First-principles data

Formula & Space group & Case & Method & Result \\
\hline
ordered Ta$_{0.75}$Nb$_{0.25}$Co$_{2}$ & R3m & moments aligned ferromagnetically & RPBE & magnetic moment 0.22 μB per atom \\
AuSbS$_{2}$ & P4mm & ε_[110] = +2.4%, uniaxial & revPBE+D3(BJ) & lowest optical-branch frequency at the BZ center (negative for an imaginary mode) 61.37 cm⁻¹ \\